When AlSbO4 in P21 is calculated with r2SCAN meta-GGA, the theoretical direct band gap is 3.687 eV. We ran MACE-MPA-0 (machine-learned potential) on Ti3TaGa2N2 in P3m1 and found that its polycrystalline shear modulus in the Voigt-Reuss-Hill approximation is 97.85 GPa, its polycrystalline Young's modulus (Hill) is 244.6 GPa, its C11 is 278.4 GPa, its C12 is 93.11 GPa, its C13 is 106.6 GPa and its C33 is 300.8 GPa. When HgCd2STe2 in C2 is calculated with HSE06 hybrid DFT, the ΔH_f is -0.41 eV per atom. We ran PBEsol+DMFT on K2ScRuO6 in Fm-3m (with the lattice vectors of K2LaRuO6) and found that its largest persistent d-electron local moment in the paramagnet is 0.523 μ_B, its highest instantaneous on-site magnetic moment of the d electrons is 1.782 μ_B and its quasiparticle mass enhancement is 1.264.